## ordered NiSe0.5S1.5 in P-3m1, two-dimensional crystal, 2 layers
rVV10 results
cleaving energy: 0.66 J m⁻²